First-principles data

- orthorhombic HfSc$_3$Si$_8$ (#25): DFT (r2SCAN) formation energy -0.53 eV per atom
- hexagonal Sn$_3$Zr$_5$H (#193): DFT (r2SCAN) formation energy -0.65 eV per atom
- hexagonal Ag$_3$Sr$_7$ (#186): DFT (r2SCAN) formation energy -0.17 eV per atom
- rhombohedral Rh$_3$Te$_8$ (#148): DFT (r2SCAN) formation energy -0.39 eV per atom